DFT results

Formula	Case	Theory	Remark	Peak restoring force on Cl [eV/Å]	Chlorine height increase Δh at peak force [Å]	Emission angle with respect to the normal at the moment the chlorine escapes the surface [°]	in-plane Ek of the Cl recoil as it escapes the surface [eV]	Kinetic energy Ek of the slab as the chlorine atom comes free of the surface [eV]	Largest slab-atom displacement at the moment the ejected Cl comes clear [Å]
initially bare cubic TaN(100), then modified (added Cl: 1.3 per nm²)	recoil ejection of Cl from the surface, kick along the outward normal to the Cl atom, which has 1 Cl-Ta bond to the surface and is outermost, 0.77 nm² cell at 0 K, one trajectory after a recoil of 4.672 eV	r²SCAN molecular dynamics	the fragment may still share charge with the slab where its flight was stopped	2.00	0.60	0	0.00	0.09	0.11